| formula | symmetry | case | theory | remark | result |
|---|---|---|---|---|---|
| Au<sub>3</sub>RbSe<sub>2</sub> | P-3m1 | hole transport | r²SCAN + spin-orbit coupling | - | absolute Seebeck coefficient S(T = 600 K) at doping level N = 1e+18 cm⁻³ 555 μV K⁻¹; absolute Seebeck coefficient S(T = 600 K) at doping level N = 1e+19 cm⁻³ 360 μV K⁻¹; absolute Seebeck coefficient S(T = 600 K) at doping level N = 1e+20 cm⁻³ 186 μV K⁻¹; absolute Seebeck coefficient S(T = 600 K) at doping level N = 1e+21 cm⁻³ 66 μV K⁻¹ |
| Sn<sub>2</sub>Pd<sub>2</sub>NbY | Pmn2<sub>1</sub> | hole transport | HSE06 + spin-orbit coupling | - | absolute Seebeck coefficient S(T = 600 K) at doping level N = 1e+18 cm⁻³ 312 μV K⁻¹; absolute Seebeck coefficient S(T = 600 K) at doping level N = 1e+19 cm⁻³ 449 μV K⁻¹; absolute Seebeck coefficient S(T = 600 K) at doping level N = 1e+20 cm⁻³ 269 μV K⁻¹; absolute Seebeck coefficient S(T = 600 K) at doping level N = 1e+21 cm⁻³ 122 μV K⁻¹ |
| Al<sub>2</sub>CaSiO<sub>6</sub> | Cc | electrons as charge carriers | r²SCAN + spin-orbit coupling | - | absolute Seebeck coefficient S(T = 600 K) at doping level N = 1e+18 cm⁻³ -480 μV K⁻¹; absolute Seebeck coefficient S(T = 600 K) at doping level N = 1e+19 cm⁻³ -285 μV K⁻¹; absolute Seebeck coefficient S(T = 600 K) at doping level N = 1e+20 cm⁻³ -115 μV K⁻¹ |
| Li<sub>8</sub>N<sub>2</sub>Te | I4<sub>1</sub>md | hole transport | r²SCAN + spin-orbit coupling | - | absolute Seebeck coefficient S(T = 600 K) at doping level N = 1e+18 cm⁻³ 754 μV K⁻¹; absolute Seebeck coefficient S(T = 600 K) at doping level N = 1e+19 cm⁻³ 556 μV K⁻¹; absolute Seebeck coefficient S(T = 600 K) at doping level N = 1e+20 cm⁻³ 360 μV K⁻¹; absolute Seebeck coefficient S(T = 600 K) at doping level N = 1e+21 cm⁻³ 182 μV K⁻¹ |
| half-Heusler IrHfSb | F-43m | electrons as charge carriers | HSE06 + spin-orbit coupling | - | absolute Seebeck coefficient S(T = 600 K) at doping level N = 1e+18 cm⁻³ -439 μV K⁻¹; absolute Seebeck coefficient S(T = 600 K) at doping level N = 1e+19 cm⁻³ -249 μV K⁻¹; absolute Seebeck coefficient S(T = 600 K) at doping level N = 1e+20 cm⁻³ -113 μV K⁻¹; absolute Seebeck coefficient S(T = 600 K) at doping level N = 1e+21 cm⁻³ -122 μV K⁻¹ |
| TiFeCoGa | F-43m | electrons | r²SCAN + spin-orbit coupling | The undoped crystal's own electrons and holes change the coefficient by 10 μV/K or more up to 10²⁰ per cm³ at 300 K, up to 10²¹ at 600 K and up to 10²¹ at 900 K, and the second set's often at heavier doping and lower temperature too. Those values, of which some even have their sign reversed, hang on the gap, and on giving electrons and holes the same relaxation time. HSE06 gives these bands a gap of 1.01 eV | absolute Seebeck coefficient S(T = 600 K) at doping level N = 1e+18 cm⁻³ 28 μV K⁻¹; absolute Seebeck coefficient S(T = 600 K) at doping level N = 1e+19 cm⁻³ 20 μV K⁻¹; absolute Seebeck coefficient S(T = 600 K) at doping level N = 1e+20 cm⁻³ -66 μV K⁻¹; absolute Seebeck coefficient S(T = 600 K) at doping level N = 1e+21 cm⁻³ -176 μV K⁻¹ |
| SnZnSbAs | R3m | hole transport | r²SCAN + spin-orbit coupling | The undoped crystal's own electrons and holes change the coefficient by 10 μV/K or more up to 10¹⁹ per cm³ at 300 K, up to 10²⁰ at 600 K and up to 10²⁰ at 900 K, and the second set's often at heavier doping and lower temperature too. Those values, of which some even have their sign reversed, hang on the overlap, and on giving electrons and holes the same relaxation time. r2SCAN can close a real gap. HSE06 gives these bands a gap of 0.24 eV | absolute Seebeck coefficient S(T = 600 K) at doping level N = 1e+18 cm⁻³ -57 μV K⁻¹; absolute Seebeck coefficient S(T = 600 K) at doping level N = 1e+19 cm⁻³ -8 μV K⁻¹; absolute Seebeck coefficient S(T = 600 K) at doping level N = 1e+20 cm⁻³ 124 μV K⁻¹ |
| CsBO2 | R-3c | holes | r²SCAN + spin-orbit coupling | The holes are so heavy that they may hop rather than move in bands, which the calculation assumes | absolute Seebeck coefficient S(T = 600 K) at doping level N = 1e+18 cm⁻³ 788 μV K⁻¹; absolute Seebeck coefficient S(T = 600 K) at doping level N = 1e+19 cm⁻³ 590 μV K⁻¹; absolute Seebeck coefficient S(T = 600 K) at doping level N = 1e+20 cm⁻³ 391 μV K⁻¹; absolute Seebeck coefficient S(T = 600 K) at doping level N = 1e+21 cm⁻³ 186 μV K⁻¹ |